BH3 adsorbed on Rh(100)
functional: detailed balance with unit sticking on RPBE//rev-vdW-DF2
remark: the same calculation in rev-vdW-DF2 missed its lab check on binding energies
log10 of the thermal desorption rate constant k_des in s⁻¹ at 200 °C: -8.2
log10 of the thermal desorption rate constant k_des in s⁻¹ at 300 °C: -4.0
log10 of the thermal desorption rate constant k_des in s⁻¹ at 400 °C: -1.0

CO on Al/Cu-terminated η2-CuAl(001) (axis setting b < c < a)
functional: detailed balance with unit sticking on r2SCAN+rVV10//rev-vdW-DF2
remark: the same calculation in rev-vdW-DF2 missed its lab check on binding energies
log10 of the thermal desorption rate constant k_des in s⁻¹ at 200 °C: 7.4
log10 of the thermal desorption rate constant k_des in s⁻¹ at 300 °C: 8.7
log10 of the thermal desorption rate constant k_des in s⁻¹ at 400 °C: 9.6

CuCl on θ-CuAl2(101), Al/Cu termination
functional: detailed balance with unit sticking on optB88-vdW//rev-vdW-DF2
remark: the same calculation in rev-vdW-DF2 missed its lab check on binding energies
log10 of the thermal desorption rate constant k_des in s⁻¹ at 200 °C: -20.1
log10 of the thermal desorption rate constant k_des in s⁻¹ at 300 °C: -13.8
log10 of the thermal desorption rate constant k_des in s⁻¹ at 400 °C: -9.5

Al(C2H5)2Cl adsorbed on Al-terminated RuAl(100)
functional: detailed balance with unit sticking on optB88-vdW//rev-vdW-DF2
remark: the same calculation in rev-vdW-DF2 missed its lab check on binding energies
log10 of the thermal desorption rate constant k_des in s⁻¹ at 200 °C: -1.9
log10 of the thermal desorption rate constant k_des in s⁻¹ at 300 °C: 1.6